Nb2Ga3Si in Fddd, orthorhombic | SevenNet-0 (machine-learned potential) | lowest optical phonon frequency at Γ (imaginary shown as negative): 75.07 1/cm
SrPt2Zn3 in P6/mmm, hexagonal | PET-OMat-S (machine-learned potential) | lowest optical phonon frequency at Γ (imaginary shown as negative): 75.62 1/cm
LaNi4Al3 in R-3m, rhombohedral | PET-OMat-S (machine-learned potential) | lowest optical phonon frequency at Γ (imaginary shown as negative): 89.82 1/cm
Au7Cu in Cmmm, orthorhombic | DFT-PBEsol | lowest optical phonon frequency at Γ (imaginary shown as negative): 40.79 1/cm
NiAgPd2Sn2 in P3m1 | MACE-MPA-0 (machine-learned potential) | lowest optical phonon frequency at Γ (imaginary shown as negative): 59.64 1/cm
SnZnTe2 in P3m1, trigonal | rev-vdW-DF2 | lowest optical phonon frequency at Γ (imaginary shown as negative): 20.96 1/cm
HfSeS4 in P2/m, monoclinic | PET-OMAD-S+D3(BJ) (machine-learned potential) | lowest optical phonon frequency at Γ (imaginary shown as negative): 44.72 1/cm
Ti2SbBi in R-3m, rhombohedral | DFT-HSE06 | lowest optical phonon frequency at Γ (imaginary shown as negative): 110.2 1/cm
GeSi7 in P-4m2, tetragonal | SevenNet-0 (machine-learned potential) | lowest optical phonon frequency at Γ (imaginary shown as negative): 109.2 1/cm
FePdNi6 in P-6m2, hexagonal | EAM (force field) | lowest optical phonon frequency at Γ (imaginary shown as negative): 103.3 1/cm
Ga2ZrO5 in Cmcm | SevenNet-l3i5 (machine-learned potential) | lowest optical phonon frequency at Γ (imaginary shown as negative): 31.84 1/cm
Ti4Te3SeH4I4 in R3m, rhombohedral | rVV10 | lowest optical phonon frequency at Γ (imaginary shown as negative): 79.53 1/cm